DFT results

| Formula | Symmetry | System | Method | Remark | Result |
|---|---|---|---|---|---|
| a-GaZnO (Ga:Zn = 1:5) | - | O atom (bonded to 1 Ga and 3 Zn; 3.36 Å from the defect) at an O vacancy with one H 2.3 Å away (charge -1; as H on metal; the missing O was bonded to 1 Ga and 3 Zn; the metals nearest to the vacant site are Zn at 1.3 Å, Ga at 1.5 Å, Zn at 2.0 Å, Zn at 2.4 Å and Zn at 3.5 Å) | HSE06 on r2SCAN geometries | such values missed their lab check; a learned potential made the glass; metals trap two of the electrons, and in HSE06 such forms are almost never as stable as charge +1 | nuclear quadrupole coupling constant C_Q of ¹⁷O 2.36 MHz |
| excess oxygen atom in a-Ti42Si8N50 | - | in one cell, at the most stable site, with nearby atoms Si 1.64, Ti 2.10, Ti 2.21 Å away | r2SCAN | a most stable site has a host atom moved to another place, and a lower one may have been missed; a learned potential made the glass | Bader charge Q_B of oxygen -1.53 e; rough estimate of the partial volume of oxygen 4.9 Å³; maximum host-atom displacement (N atom) 3.00 Å |
| gaseous PMe2(NiPr2) | - | name: (diisopropylamino)dimethylphosphine | ωB97M-V//ωB97X-D3(BJ) | not checked against measurements | vertical ionisation energy (VIE) 7.77 eV; ionization energy (adiabatic) 7.05 eV |
| amorphous InGa3Zn2O8 capped with amorphous HfO2 | - | In atom (bonded to 4 O at 2.02 to 2.10 Å; 3.0 Å from the defect's centre; 5.4 Å into the amorphous InGa3Zn2O8 from the interface) at an O vacancy with added 2 H (charge +2; 5.9 Å into the amorphous InGa3Zn2O8 from the interface) in a stack | HSE06 ΔSCF | atoms' shifts narrowly missed their lab check; one small model of the interface; includes a wider rearrangement of the stack; atoms move off their sites; the passivant doesn't stay bonded at the defect | In 3d chemical shift from the average binding energy in the bulk-like region of the amorphous InGa3Zn2O8 in the absence of the defect 0.53 eV |
| boron nitride | #216 | complex of a substitutional C impurity at the B site and a substitutional S impurity at the N site (C_B–S_N), +1 charge state, S = 1/2, near-C3v symmetry | HSE06 | - | total spin population on the B atoms 0.19 electrons; total spin population on the C atoms 0.49 electrons; total spin population on the N atoms 0.12 electrons; total spin population on the S atoms 0.19 electrons |
| molybdenum disilicide | #139 | Bi diffusion by exchange with a vacancy, substitutional on the Si site, paired with a Si vacancy, chemical potentials limited by the elemental phases or spontaneous vacancy formation, competing compounds neglected | r2SCAN | this method missed its lab check; may not be converged with the cell's size; diffusion in real samples may be far faster | diffusion activation energy at the equilibrium vacancy concentration under Mo-rich conditions 1.53 eV; diffusion activation energy at the equilibrium vacancy concentration under Si-rich conditions 2.24 eV |
| the reaction Al(EtCp)(CH3)2* → Al(EtCp)(CH3)* + CH3* on Al-terminated NiAl(100) | - | - | harmonic transition-state theory on optB88-vdW//rev-vdW-DF2 | the same calculation in rev-vdW-DF2 missed its lab check on barriers; an adsorbate's ring lies on the surface, and has nearly left its metal | log10 k_fwd (s⁻¹) at 200 °C 8.3; log10 k_fwd (s⁻¹) at 300 °C 9.1; log10 k_fwd (s⁻¹) at 400 °C 9.8; log₁₀(k_−1/s⁻¹), reverse step, per site with θ = 1 for each reacting adsorbate, T = 300 °C 5.6 |
| a-InGaO (In:Ga = 1:2) | - | O atom (bonded to 1 In and 2 Ga; 2.87 Å from the defect) at an O vacancy with one H 2.3 Å away (charge -1; as H on metal; the missing O was bonded to 1 In and 3 Ga; the metals nearest to the vacant site are Ga at 1.6 Å, Ga at 1.7 Å, Ga at 2.3 Å, In at 2.7 Å and Ga at 3.3 Å) | HSE06 on r2SCAN geometries | such values missed their lab check; a learned potential made the glass; metals trap two of the electrons, and in HSE06 such forms are almost never as stable as charge +1 | nuclear quadrupole coupling constant C_Q of ¹⁷O 5.94 MHz |
| CO2/GaN(0001) with OH and H2O on the top-layer Ga atoms in a 3:1 ratio | - | undissociated, 0.95 molecules/nm² | HSE06-D3//r2SCAN+rVV10 | not checked against measurements; the slab has an unscreened polarization field; the surface is metastable, as it has a lower form; at best metastable, as a reacted form is lower in r2SCAN+rVV10 | E_ad (negative values indicate attraction to the surface) -0.28 eV |
| reconstructed amorphous InGaZnO4 with OH, then OH replaced by Br at 3.4 per nm² | - | recoil ejection of Zn from the surface, one trajectory following a 13.34 eV push of Zn directly away from the surface along its normal, 3 Zn-O and 1 Zn-Br bonds holding it, 1.80 Å beneath the uppermost atom, 1.16 nm² cell at 0 K | r2SCAN molecular dynamics | a learned potential made the glass | attractive force drawing Zn back to the surface after 73.02 fs 2.60 eV/Å; attractive force drawing Zn back to the surface after 89.52 fs 2.04 eV/Å; attractive force drawing Zn back to the surface after 109.02 fs 2.14 eV/Å; attractive force drawing Zn back to the surface after 136.02 fs 1.14 eV/Å; attractive force drawing Zn back to the surface after 175.02 fs 0.79 eV/Å; attractive force drawing Zn back to the surface after 235.02 fs 0.23 eV/Å |
| (Sr, Zr)-codoped w-AlN with Sr on 4.17% and Zr on 4.17% of cation sites | - | stress-free, single Al44Sr2Zr2N48 special quasirandom structure, collective polarization reversal through the hexagonal-BN-like intermediate | r2SCAN | not checked against measurements | transition-state energy for polarization switching, relative to the initial polar state 248.4 meV per formula unit; energy of the switched state referenced to the as-built state, dopants staying on the same sites 12.5 meV per formula unit; spontaneous polarization P_s (half the switched charge along c) 127.8 μC cm⁻² |
| zinc-blende indium phosphide | #216 | complex of a substitutional O impurity at the P site and an In vacancy (O_P–V_In), charge -1, spin 1/2, about Cs symmetry, nucleus: P with 4 In at 2.56 to 2.57 Å, 4.05 Å from the atom with the most spin | HSE06 | - | Voronoi spin population of the atom 0.038 electrons; s-projected spin magnetization within the atom's PAW sphere 0.002 electrons; p-orbital spin population in the atom's PAW sphere 0.022 electrons |
| amorphous phase of GeS2 | - | one Ne atom, most stable site in a single supercell, center 3.13 Å from the nearest unperturbed host atom, shortest guest–host distance d(Ne–S) = 3.15 Å | r2SCAN+rVV10 | not checked against measurements; a learned potential made the glass | solution energy (relative to the free gas, negative if bound) -0.10 eV; zero-point energy correction to the solution energy 0.01 eV |
| amorphous Si2N2O with 1.7 NH2, 3.4 OH and 3.4 NH per nm² | - | etch step (*NH)2(*O)Si(OH) + HCl(g) → (*NH)2SiCl(OH) + *OH (HCl breaking the Si-O back bond), at the Si that starts bonded to O at 1.62, O at 1.66, N at 1.70 and N at 1.73 Å, whose 1.66 Å bond breaks, 1.18 nm² cell | transition-state theory on RPBE//r2SCAN+rVV10 | r2SCAN+rVV10 missed its lab check on barriers; a higher saddle may lie on the way; its edge-sharing tetrahedra may be unusually reactive; one patch of a glass that a learned potential made; one site of one small amorphous model; the saddle covers only a later part of the step; the surface is metastable, as it has a lower form | log₁₀ of the barrier-crossing rate (s⁻¹ per free site) from the gas phase at 250 °C and 1 Torr -13.3; log₁₀ of the barrier-crossing rate (s⁻¹ per free site) from the gas phase at 600 °C and 1 Torr -6.8 |
| ZB gallium arsenide | - | Ni interstitial defect (Ni_i), charge 0, atom: As with 1 Ni at 2.39 Å and 4 Ga at 2.44 to 2.52 Å, 2.4 Å from the defect | r2SCAN ΔSCF | such values missed their lab check; one k-point can split like atoms by about 0.3 eV | change in arsenic 3d binding energy from its perfect-crystal value -0.06 eV; initial-state As 3d binding-energy shift with respect to the pristine crystal 0.02 eV; final-state term of the As 3d CLS (referenced to the defect-free bulk) -0.08 eV |
| ruthenium monosilicide | #221 | migration of the Nb interstitial | r2SCAN | not checked against measurements | E_int − E_min, with E_int for the true interstitial and E_min for the lowest-energy form, on a host site 1.76 eV |